{"compound": "CsCuMgTe2", "space_group": "I-4m2", "method": "DFT (PBE)", "ΔHf [eV atom⁻¹]": -0.75}
{"compound": "LiCuFeF6", "space_group": "Pc, No. 7", "method": "r²SCAN+U", "ΔHf [eV atom⁻¹]": -2.49}
{"compound": "La2MnGe6", "space_group": "Amm2, No. 38", "method": "r2SCAN meta-GGA", "ΔHf [eV atom⁻¹]": -0.45}
{"compound": "KTl2OsO6", "space_group": "C2/m", "method": "rev-vdW-DF2", "ΔHf [eV atom⁻¹]": -1.08}
{"compound": "Rb2HgF2", "space_group": "P4/nmm, No. 129", "method": "r2SCAN meta-GGA", "ΔHf [eV atom⁻¹]": -2.25}
{"compound": "NiV2Br6", "space_group": "Pnnm", "method": "r²SCAN+rVV10", "ΔHf [eV atom⁻¹]": -1.02}
{"compound": "CeNi2GeP", "space_group": "I4mm, No. 107", "method": "r2SCAN meta-GGA", "ΔHf [eV atom⁻¹]": -0.89}
{"compound": "SiP2 (silicon diphosphide)", "space_group": "P-42m, No. 111", "method": "r²SCAN+rVV10", "ΔHf [eV atom⁻¹]": -0.04}
{"compound": "MnInAs", "space_group": "P4/nmm, No. 129", "method": "DFT (PBE)", "ΔHf [eV atom⁻¹]": -0.05}
{"compound": "IrB (iridium monoboride)", "space_group": "P63/mmc, No. 194", "method": "r2SCAN meta-GGA", "ΔHf [eV atom⁻¹]": -0.22}
{"compound": "Tl2HfS3", "space_group": "C2/m, No. 12", "method": "r2SCAN meta-GGA", "ΔHf [eV atom⁻¹]": -1.17}
{"compound": "V6ZnP", "space_group": "Pm-3, No. 200", "method": "DFT (PBE)", "ΔHf [eV atom⁻¹]": -0.28}
{"compound": "Hg7O6Cl2", "space_group": "P-1, No. 2", "method": "r2SCAN meta-GGA", "ΔHf [eV atom⁻¹]": -0.46}
{"compound": "LuCuSn", "space_group": "P63mc, No. 186", "method": "r2SCAN meta-GGA", "ΔHf [eV atom⁻¹]": -0.60}
{"compound": "RbNi3O6", "space_group": "Cmcm, No. 63", "method": "r²SCAN+rVV10", "ΔHf [eV atom⁻¹]": -1.23}
{"compound": "NiRuO3(OH)", "space_group": "Cc, No. 9", "method": "r2SCAN meta-GGA", "ΔHf [eV atom⁻¹]": -1.13}
{"compound": "LiLuRhPt", "space_group": "F-43m, No. 216", "method": "r2SCAN meta-GGA", "ΔHf [eV atom⁻¹]": -0.80}
{"compound": "Hf2Br3Cl3", "space_group": "Cm, No. 8", "method": "r²SCAN+rVV10", "ΔHf [eV atom⁻¹]": -1.74}
{"compound": "LaRh6Si4", "space_group": "P-6m2, No. 187", "method": "r2SCAN meta-GGA", "ΔHf [eV atom⁻¹]": -1.03}
{"compound": "TiAl2Si", "space_group": "I-4m2, No. 119", "method": "DFT (PBE)", "ΔHf [eV atom⁻¹]": -0.40}
{"compound": "Rb2SeO3", "space_group": "P-3m1, No. 164", "method": "r²SCAN+rVV10", "ΔHf [eV atom⁻¹]": -1.62, "measured": "Rb2SeO3 (phase not stated): formation enthalpy -973.17 kJ/mol (powder, 298.15 K, solution calorimetry)"}
{"compound": "LiCu3HfS4", "space_group": "P-43m, No. 215", "method": "r2SCAN meta-GGA", "ΔHf [eV atom⁻¹]": -0.94}
{"compound": "Cs2RbIrCl6", "space_group": "Cmmm, No. 65", "method": "r²SCAN+rVV10", "ΔHf [eV atom⁻¹]": -1.70}
{"compound": "Cs3Pb2Br7", "space_group": "I4/mmm", "method": "r²SCAN+rVV10", "ΔHf [eV atom⁻¹]": -1.55}